Simulation summary

Ge2N2O in Cmc21, (010) surface, 11.6 Å film by PBE+D3 → electron affinity 4.66 eV
vacancy-ordered double perovskite Cs2PbCl6 (110) surface in Fm-3m, no. 225, film thickness 15.3 Å by DFT-PBE → electron affinity 5.93 eV
HgSO4, gold substituting for mercury in a sheet, site fraction 1/4 by revPBE+D3(BJ) → electron affinity 6.38 eV
BiSbSe3 in R3m, no. 160, nanosheet, 1L by DFT (LDA) → electron affinity 5.00 eV
ST12 Ge (001) surface, 3.6 Å film with H-terminated surfaces by DFT-PBE (remark: doubtful: the cells may differ in a second way, such as a distortion that only some of them made, so their differences needn't come from the stated change) → electron affinity 3.06 eV
GaAl3P2Sb2 (11-20) surface in R3m, no. 160, film thickness 4.2 Å by DFT-PBE → electron affinity 3.71 eV
SnGe4Si (11-20) surface in P3m1, no. 156, 6.1 Å film with H-terminated surfaces by DFT-PBE → electron affinity 3.60 eV
SnGe2N4 (010) surface in P2_1/m, no. 11, film thickness 4.8 Å by DFT (LDA) → electron affinity 5.99 eV